Simulation summary

CoAsS (space group Pca2_1) was studied in r2SCAN, where its rms atomic displacement of cobalt per Cartesian direction at 0 K equals 0.035 Å, its rms atomic displacement of arsenic per Cartesian direction at 0 K equals 0.034 Å and its rms atomic displacement of sulfur per Cartesian direction at 0 K equals 0.042 Å.

Within r2SCAN, LiCrS2 (space group P-3m1) (at 300 K) is found to have a κL of 10 W/(m K), a lattice thermal conductivity without isotope scattering of 10 W/(m K), a lattice thermal conductivity κL for 100 nm grains of 7.5 W/(m K), a phonon thermal diffusivity Dph of 4.3 mm²/s, an isochoric heat capacity per unit volume of 2.31 MJ/(m³ K) and an anharmonic phonon linewidth as a percentage of phonon frequency (weighted by heat capacity) of 2.0.

Within HSE06 + spin-orbit coupling, AgIn2SbTe2 (space group I-4m2) is found to have a carrier concentration n = p in the undoped material at room temperature of 4.8e+15 per cm³, a carrier concentration n = p in the undoped material at 600 K of 2.8e+17 per cm³ and a carrier concentration n = p in the undoped material at 900 K of 1.5e+18 per cm³.

Within HSE06 + spin-orbit coupling, hole transport in Y2Ti2O7 (space group Cmc2_1) (remark: The holes are so heavy that they may hop rather than move in bands, which the calculation assumes) is found to have a maximum S²σ/τ at room temperature of 12 ×10¹⁰ W/(m K² s), a maximum S²σ/τ at 600 K of 14 ×10¹⁰ W/(m K² s) and a maximum S²σ/τ at 900 K of 13 ×10¹⁰ W/(m K² s).

Within r2SCAN, CuInCr4S8 (space group F-43m) is found to have an rms atomic displacement of copper per Cartesian direction at 298 K of 0.102 Å, an rms atomic displacement of indium per Cartesian direction at 298 K of 0.083 Å, an rms atomic displacement of chromium per Cartesian direction at 298 K of 0.076 Å and an rms atomic displacement of sulfur per Cartesian direction at 298 K of 0.080 Å.

GaCr4Se8 (space group F-43m) was studied in r2SCAN, where its calculated band-gap energy equals 0.00 eV.

Within r2SCAN, KAg3Mn(CN)6 (space group P312) is found to have a phonon cutoff frequency of 2212 cm-1, a mean phonon frequency of 442 cm-1, a Debye temperature from the mean lattice vibrational frequency of 848 K, a maximum phonon gap width Δω_max of 1746 cm-1, an energy of zero-point lattice vibrations of 82.2 meV per atom and a cv at 298 K of 0.586 J/g·K.

The P 2p3/2 photoelectron line of ordered Ga0.25Al0.75P (space group P-43m) was studied in HSE06, where its EB referred to the valence-band maximum (VBM) equals 127.44 eV.

Within r2SCAN+rVV10, MnPtSe4 (space group C2/m) (at 600 K) is found to have a v_median of heat carriers along the axis of smallest κ of 0.61 km/s and a median τ of heat-carrying phonons along the direction of lowest κ of 14 ps.

Ca2TaMoO6 (space group P2_1/c) (at 300 K) was studied in r2SCAN+U, where its third-order anharmonic force in classically sampled thermal configurations as a percent of the harmonic force equals 15, its 4ph percentage of the scattering rate of heat-carrying modes equals 8 and its wave-like tunneling share of κL in percent equals 8.

Within r2SCAN+rVV10, 2H β-GaSe (at 300 K) is found to have a median mean free path Λ of thermal energy carriers of 140 nm, a median speed of heat-carrying phonons of 2.1 km/s and a κ-weighted median phonon relaxation time of 51 ps.

BaTiIrO6 (space group P312) was studied in r2SCAN, where its phonon cutoff frequency equals 714 cm-1, its mean phonon frequency equals 345 cm-1, its Debye temperature from the mean lattice vibrational frequency equals 661 K, its maximum phonon gap width Δω_max equals 61 cm-1, its energy of zero-point lattice vibrations equals 64.1 meV per atom and its cv at 298 K equals 0.365 J/g·K.